{"formula": "hydroxylated m-ZrO2(-111) with 4.5 × 10¹⁴ bridging OH/cm²", "case": "reaction Zr(NMe2)4 → Zr(NMe2)3* + NMe2* (Zr(NMe2)4 = tetrakis(dimethylamido)zirconium) at a full inhibitor layer of acetylacetone (enol) (bound by Hacac + OH* → C5H7O2* + H2O; 3.0 per nm²), 1.33 nm² periodic slab model", "xc": "ωB97M-V//r²SCAN+rVV10", "remark": "not checked against measurements; from a constrained structure, not a true saddle", "apparent activation energy relative to the separated reactants [eV]": 2.68, "activation barrier from the adsorbed state [eV]": 3.44, "increase in TS energy caused by the inhibitor, relative to the uninhibited surface, each at its best site [eV]": 4.57}
{"formula": "aminated (001) facet of monoclinic HfO2 with bridge sites occupied by NH2 at 3.8 groups/nm² and OH at 3.8 groups/nm²", "case": "reaction N-H* + Ru(EtCp)2 → N-Ru(EtCp)* + EtCpH (Ru(EtCp)2 = bis(ethylcyclopentadienyl)ruthenium), 1.06 nm² periodic slab model", "xc": "r²SCAN+rVV10", "remark": "this method missed its lab check on barriers; the slab has a lower form", "apparent activation energy relative to the separated reactants [eV]": 1.58}
{"formula": "bare W(110) surface", "case": "reaction Mo(MeCp)(CO)2(NO) → Mo(MeCp)(CO)2(NO)* (between the inhibitors; Mo(MeCp)(CO)2(NO) = dicarbonyl(methylcyclopentadienyl)(nitrosyl)molybdenum) at a full inhibitor layer of butanethiol (bound by BuSH → C4H9S* + ½ H2; 6.1 per nm²), less one molecule per cell,, 1.48 nm² periodic slab model", "xc": "rev-vdW-DF2//r²SCAN+rVV10", "remark": "not checked against measurements; the reference layer relaxed to a lower form; the top may be a constrained point on the way into the layer", "apparent activation energy relative to the separated reactants [eV]": 0.97, "activation barrier from the adsorbed state [eV]": 1.52}
{"formula": "bare Rh(111) surface", "case": "reaction MoO2Cl2 → MoO2Cl* + Cl* at a full inhibitor layer of aniline (bound by aniline → C6H6N* + ½ H2; 3.0 per nm²), 0.99 nm² periodic slab model", "xc": "r²SCAN+rVV10", "remark": "not checked against measurements; r2SCAN+rVV10's magnetism here may be an artefact", "apparent activation energy relative to the separated reactants [eV]": -0.30, "activation barrier from the adsorbed state [eV]": 0.79, "energy change of reaction from isolated reactants to adsorbed products [eV]": -1.03}
{"formula": "amorphous MoO3 with 4.1 OH/nm² (model of the native oxide on Mo)", "case": "reaction O-H* + MoCl5 → O-MoCl4* + HCl at a full inhibitor layer of (dimethylamino)trimethylsilane (bound by SiMe3(NMe2) + H* → SiC3H9* + C2H7N; 2.7 per nm²), less one molecule per cell,, 1.46 nm² periodic slab model", "xc": "HSE06-D3(BJ)//r²SCAN+rVV10", "remark": "not checked against measurements; from a constrained structure, not a true saddle; one patch of a glass that a learned potential made; the products lie above the transition state", "apparent activation energy relative to the separated reactants [eV]": -0.34, "increase in TS energy caused by the inhibitor, relative to the uninhibited surface, each at its best site [eV]": -0.22}
{"formula": "native cobalt oxide, modelled as wurtzite CoO(0001) with 5.7 bridging OH/nm²", "case": "reaction Ru(tmm)(CO)3 → Ru(tmm)(CO)2* + CO (Ru(tmm)(CO)3 = tricarbonyl(trimethylenemethane)ruthenium) at a full inhibitor layer of aniline (bound by aniline + OH* → C6H6N* + H2O; 3.6 per nm²), 1.40 nm² periodic slab model", "xc": "rev-vdW-DF2//r²SCAN+rVV10", "remark": "not checked against measurements; from a constrained structure, not a true saddle; this method nearly closes the oxide's gap", "apparent activation energy relative to the separated reactants [eV]": 1.91, "activation barrier from the adsorbed state [eV]": 2.47, "increase in TS energy caused by the inhibitor, relative to the uninhibited surface, each at its best site [eV]": 1.00}
{"formula": "amorphous SiO2 with 4.1 OH per 100 Å² of surface", "case": "reaction [C7H5O2]* + HfCl4 → Cl* + [C7H5O2]HfCl3 at a full inhibitor layer of benzoic acid (bound by PhCOOH + OH* → C7H5O2* + H2O; 3.4 per nm²), 1.45 nm² periodic slab model", "xc": "r²SCAN+rVV10", "remark": "not checked against measurements; an unconfirmed saddle; one patch of a glass that a learned potential made; the slab has a lower form", "apparent activation energy relative to the separated reactants [eV]": 0.29, "activation barrier from the adsorbed state [eV]": 1.30}
{"formula": "clean NiAl(110)", "case": "reaction [C6H6N]* + MoO2Cl2 → Cl* + [C6H6N]MoO2Cl at a full inhibitor layer of aniline (bound by aniline → C6H6N* + ½ H2; 4.3 per nm²), 0.92 nm² periodic slab model", "xc": "rev-vdW-DF2//r²SCAN+rVV10", "remark": "not checked against measurements; from a constrained structure, not a true saddle; the top may be a constrained point on the way into the layer", "apparent activation energy relative to the separated reactants [eV]": 1.17}
{"formula": "bare Mo(110)", "case": "reaction Mo(CO)6 → Mo(CO)5* + CO* at a full inhibitor layer of 3-hexyne (bound by hexyne → C6H9* + ½ H2; 3.3 per nm²), less one molecule per cell,, 1.54 nm² cell", "xc": "r²SCAN+rVV10", "remark": "not checked against measurements; from a constrained structure, not a true saddle; other bonds change too; the inhibitors move aside, over an unknown barrier; the top may be a constrained point on the way into the layer", "apparent activation energy relative to the separated reactants [eV]": -0.55, "increase in TS energy caused by the inhibitor, relative to the uninhibited surface, each at its best site [eV]": 4.76}
{"formula": "amorphous Si3N4 with 4.3 NH2 and 4.3 NH per nm²", "case": "reaction N-H* + Ru(EtCp)2 → N-Ru(EtCp)* + EtCpH (Ru(EtCp)2 = bis(ethylcyclopentadienyl)ruthenium) at a full inhibitor layer of pinacolborane (bound by HBpin + H* → BC6H12O2* + H2; 1.7 per nm²), 1.16 nm² cell", "xc": "HSE06-D3(BJ)//r²SCAN+rVV10", "remark": "not checked against measurements; its edge-sharing tetrahedra may be unusually reactive; one patch of a glass that a learned potential made; the slab has a lower form", "apparent activation energy relative to the separated reactants [eV]": 2.05, "activation barrier from the adsorbed state [eV]": 2.83, "increase in TS energy caused by the inhibitor, relative to the uninhibited surface, each at its best site [eV]": 0.37, "energy change of reaction from isolated reactants to adsorbed products [eV]": 1.57, "E(separated products) − E(separated reactants) [eV]": 2.67}
{"formula": "bare Cu(111) surface", "case": "reaction Ru(EtCp)(dmpd) → Ru(dmpd)* + EtCp* (Ru(EtCp)(dmpd) = (2,4-dimethylpentadienyl)(ethylcyclopentadienyl)ruthenium) at a full inhibitor layer of aniline (bound by aniline → C6H6N* + ½ H2; 5.4 per nm²), 1.48 nm² periodic slab model", "xc": "optB88-vdW//r²SCAN+rVV10", "remark": "not checked against measurements; a surface atom is drawn up, over an unknown barrier; from a constrained structure, not a true saddle", "apparent activation energy relative to the separated reactants [eV]": 2.35, "activation barrier from the adsorbed state [eV]": 3.01, "increase in TS energy caused by the inhibitor, relative to the uninhibited surface, each at its best site [eV]": 2.01}
{"formula": "bare Ru(0001) surface", "case": "reaction AlH3(NMe3) → AlH2(NMe3)* + H* (AlH3(NMe3) = trihydrido(trimethylamine)aluminium) at a full inhibitor layer of butanethiol (bound by BuSH → C4H9S* + ½ H2; 5.7 per nm²), less one molecule per cell,, 1.57 nm² periodic slab model", "xc": "rev-vdW-DF2//r²SCAN+rVV10", "remark": "not checked against measurements; from a constrained structure, not a true saddle; other bonds change too; the top may be a constrained point on the way into the layer", "apparent activation energy relative to the separated reactants [eV]": 0.02, "increase in TS energy caused by the inhibitor, relative to the uninhibited surface, each at its best site [eV]": 4.01}